Computed values

With r2SCAN, we obtain for a neutral Cu_{Ag} center (4-fold site) in La-Ag-Cu-Al compound La₂Ag₃CuAl₄ (P-4m2, no. 115) (40-atom supercell) a density of states N(E) averaged over approximately E_F ± 0.4 eV of 0.591 states/eV per atom.
With PBEsol, we obtain for V₃GeO₈ (Immm, no. 71) (remark: doubtful: the cell and its end members may not have kept one structure) an enthalpy of mixing ΔH_mix from the P42/mnm end members GeO₂ and VO₂ of 28.58 meV atom⁻¹.
With r2SCAN, we obtain for the (110) face of zirconium platinum nitride Zr₃PtN (Cmcm, no. 63) (12.8 Å slab) a density of states N(E) averaged over approximately E_F ± 0.2 eV of 0.638 states/eV per atom.
With MS-PBEl, we obtain for the (100) face of Sc-Fe compound Sc₅Fe (C2/m, no. 12) (15.3 Å slab) a WF of 2.98 eV.
With r2SCAN+SOC, we obtain for Y₂PTe(11-20) (P6₃/mmc, no. 194) (10.1 Å slab) a WF of 3.23 eV.
Calculations on ordered Ti₂Pt₂Al₀.₅In₀.₅Sb (I-4, no. 82) with MS0 yield a formation energy from the elements of -0.98 eV/atom.
Calculations on the (0001) face of Fe₃Si (triiron silicide) (P6₃/mmc, no. 194) (4.1 Å slab) with PBEsol+DMFT yield a max. long-lived d moment (PM state) of 1.441 Bohr magnetons, a maximum equal-time d-shell moment of 2.191 Bohr magnetons and a mass enhancement m*/m of 3.325.
With HSE06, we obtain for Ba3Mg2Zn (P4/mmm) a calculated bandgap of 0.00 eV.
With PBEsol, we obtain for the (11-20) face of Sr-Al compound SrAl₂ (P6/mmm, no. 191) (11.6 Å slab) (remark: doubtful: the reference from which the result counts may be unsound) a surface energy of 1.11 J/m².
With PBEsol, we obtain for the (101) surface of ScTi2Fe3 (P4/mmm) (11.2 Å film) a surface energy of 2.59 J/m².
Calculations on Cs₂GeBr₆ (Fm-3m, no. 225) with PBEsol (remark: without LO-TO splitting) yield a highest optical phonon frequency at Γ of 218 1/cm.
Calculations on the iron gold antimonide FeAuSb₄ (P2₁/c, no. 14) with r2SCAN yield a formation energy from the elements of 0.07 eV/atom.
With HISS, we obtain for the (010) surface of Ca2SnTe3 (Immm) (9.5 Å film) (remark: doubtful: it includes the strain energy of another functional's geometry) a surface energy of 0.32 J/m².
With PBEsol, we obtain for the (111) surface of Mn3Pt (Pm-3m) (8.3 Å film) (remark: doubtful) a density of states N(E) averaged over approximately E_F ± 0.2 eV of 1.173 states/eV per atom, a spin polarization near the Fermi level of -15.45 % and a maximum atom-resolved spin moment of 1.728 Bohr magnetons.
With r2SCAN, we obtain for the Zn-Cd-In-Ga compound Zn₄Cd₃InGa₄ (I4mm, no. 107) a density of states N(E) averaged over approximately E_F ± 0.4 eV of 0.321 states/eV per atom and an enthalpy of mixing ΔH_mix from the P4/nmm end members ZnInGa and ZnCdGa of 0.148 meV atom⁻¹.
With SOGGA, we obtain for the (11-20) face of La-Ag-Sn compound LaAg₂Sn (P6₃/mmc, no. 194) (11.9 Å slab) a WF of 3.69 eV.
Calculations on the Sr-Ga-Al compound SrGa₂Al (Pnma, no. 62) with WC yield a density of states N(E) averaged over approximately E_F ± 0.4 eV of 0.326 states/eV per atom.
With r2SCAN, we obtain for cubic barium fluoride(110) (Fm-3m, no. 225) (6.5 Å slab) an ionization potential of 6.52 eV.
With r2SCAN+D3(BJ), we obtain for a neutral V_{Cl} center (site 1 of 3) in ordered BeCl₁.₅I₀.₅ (Cm, no. 8) (36-atom supercell) a total spin moment m_s of the cell of 1 Bohr magnetons and a maximum atom-resolved spin moment of 0.150 Bohr magnetons.
With HISS, we obtain for the Ba-La-Au compound BaLaAu₄ (P6/mmm, no. 191) a density of states N(E) averaged over approximately E_F ± 0.2 eV of 0.505 states/eV per atom.
Calculations on Ba₂GeO₄ (barium orthogermanate) (P2₁/m, no. 11) with LDA (remark: doubtful: it includes the strain energy of another functional's geometry) yield a formation energy from the elements of -2.68 eV/atom.
With HSE06, we obtain for the (100) face of potassium thallium sulfide KTlS (P2₁/m, no. 11) (22.2 Å slab) an ionization potential of 3.71 eV.
Calculations on RbLiPdF6 (P312) with PBEsol yield a Hill shear modulus of 11.98 GPa, a Hill-averaged Young's modulus of 31.27 GPa, an elastic stiffness constant C11 of 42.82 GPa, an elastic stiffness constant C12 of 18.27 GPa and an elastic stiffness constant C13 of 18.43 GPa.
Calculations on the Ta-W-Mo compound TaW₂Mo₄ (Cm, no. 8) with r2SCAN yield a mean atomic volume of 16.0 Å^3/atom.